DFT results

Task: estimate the RPBE + a Boltzmann size-effect model result for B2 PdAl (Pm-3m) (no grain boundaries, completely diffuse surface scattering, orientation average) (remark: not checked against measurements; its bulk resistivity comes from a calculation that missed its lab check).
Answer: thin-film resistivity at 295 K and 5 nm thickness 16.9 μΩ cm, thin-film resistivity at 295 K and 10 nm thickness 12.8 μΩ cm, thin-film resistivity at 295 K and 20 nm thickness 10.6 μΩ cm and thin-film resistivity at 295 K and 50 nm thickness 9.22 μΩ cm

Task: estimate the HSE06 on r2SCAN+rVV10 geometries result for Pca2_1 ZrO2:Si with 3.12% Si on the cation sublattice and 1.56% uncompensated O vacancies on the O sublattice (fully relaxed, one Zr31SiO63 SQS, uniform shift-across (SA) switching path through Pbcm, O passing through the cation planes).
Answer: calculated band gap (at the transition state) 1.93 eV